Calculated properties

single Cr atom adsorbed on clean AlN(10-10) / r²SCAN+rVV10 (remark: this method missed its lab check on barriers; assumes that the spin changes freely along the path) / E_d (hopping, easiest direction): 0.229 eV / activation energy for surface diffusion by hopping, second-lowest-barrier direction: 0.994 eV
isolated Pt adatom on monolayer MoS2 under 1.5% biaxial tensile strain / PBEsol (remark: the same calculation in r2SCAN+rVV10 missed its lab check on barriers) / E_d (hopping, easiest direction): 0.728 eV
In monomer on monolayer WSe2 / PBEsol (remark: the same calculation in r2SCAN+rVV10 missed its lab check on barriers) / E_d (hopping, easiest direction): 0.117 eV
one Ti adatom on strained Cu(110) (ε_xx = ε_yy = +1.5%) / RPBE (remark: not checked against measurements; the adatom is metastable, as it's lower once it enters or rearranges the surface) / E_d (hopping, easiest direction): 0.174 eV / activation energy for surface diffusion by hopping, second-lowest-barrier direction: 1.429 eV / exchange-mechanism migration barrier of the adatom at the surface: 0.190 eV
a single Bi adatom on bare NiSi(010), in the setting Pnma, whose b is the shortest axis / r²SCAN+rVV10 (remark: this method missed its lab check on barriers; probably depends on the cell's size; the thin slab distorts; the surface is metastable, as it has a lower form) / E_d (hopping, easiest direction): 0.448 eV
isolated Mn adatom on Rh(100) / RPBE (remark: the same calculation in r2SCAN+rVV10 missed its lab check on barriers) / E_d (hopping, easiest direction): 0.592 eV
isolated Ag adatom on strained Au(111) (in-plane ε_xx = ε_yy = −3%) / r²SCAN+rVV10 (remark: not checked against measurements) / E_d (hopping, easiest direction): 0.038 eV
isolated Pb adatom on Ru(0001) / r²SCAN+rVV10 (remark: this method missed its lab check on barriers; the program warned about an electronic state) / E_d (hopping, easiest direction): 0.054 eV